1. rhombohedral ordered Mg0.25Hg0.75Te in R3m, (11-20) surface, d_slab = 11.5 Å: r²SCAN E_surf 0.21 J/m2
2. LaRhSn5 in P4/mmm, Ga substituting for Sn (11-fold site), 1 in 20: r²SCAN (remark: doubtful: the cells may differ in a second way, such as a distortion that only some of them made, so their differences needn't come from the stated change) density of states within about 0.4 eV of the Fermi energy 0.350 states/eV per atom
3. trigonal Zr3YC2S2 in P3m1: PET-MAD-S 1.6 (machine-learned potential) min. optical phonon freq. at Γ (imag. as negative) 89.38 1/cm
4. rhombohedral ZnCo3 in R-3m, (10-10) surface, d_slab = 5.8 Å: PET-OMat-S (machine-learned potential) E_surf 1.92 J/m2
5. hexagonal CoIrRu2 in P-6m2, (11-20) surface, d_slab = 4.0 Å: HSE06 computed band gap 0.00 eV
6. cubic ZnCoRhTa in F-43m: HSE06 (remark: doubtful: it includes the strain energy of another functional's geometry) ΔEf -0.51 eV per atom
7. hexagonal SnInTi4C2 in P-6m2, point defect Mg_In, on 1 of 4 sublattice sites: r²SCAN a 3.143 angstrom, lattice constant c 14.00 angstrom, average distance from the dopant site to its 12 nearest neighbors 3.092 angstrom, relative change in volume per atom 0.138 %
8. Na3LaCl6 in R-3, (11-20) surface, 10.5 Å film: PBEsol ionization energy 6.88 eV